DFT results

TlCuBiCl$_6$ [C2, #5], neutral oxygen interstitial, 27-atom supercell; r2SCAN meta-GGA; maximum host-atom displacement: 1.502 Å
(100) Co$_3$Ag$_2$Al surface [C2/m, #12], d$_{slab}$ = 16.2 Å; DFT (PBEsol) (remark: doubtful: the cells may differ in a second way, such as a distortion that only some of them made, so their differences needn't come from the stated change); magnetization M: 0.76 Bohr magnetons per atom